Calculated properties

triclinic W₂MoSe₃STe₂ [P1, triclinic], Cm ordered phase, 17% dissimilar pairs | r2SCAN+D3(BJ) | total energy with respect to the Cm configuration with 42% unlike-atom pairs -6.643 meV/atom
monoclinic ordered Mg₀.₂₅Zn₀.₇₅Se [Pm, monoclinic] | HSE06 | total energy with respect to the Cm configuration with 42% unlike-atom pairs -0.850 meV/atom
monoclinic Ga₂AlB₂As₅ [Cm, monoclinic], Cm ordered phase, 50% dissimilar pairs | HSE06 (remark: doubtful: it includes the strain energy of another functional's geometry) | total energy with respect to the Cm configuration with 42% unlike-atom pairs -0.202 meV/atom
Si3GeC4 [Cm], Cm order with 33% unlike pairs | r2SCAN+SOC (remark: doubtful: it includes the strain energy of another functional's geometry) | total energy with respect to the Cm configuration with 42% unlike-atom pairs -0.834 meV/atom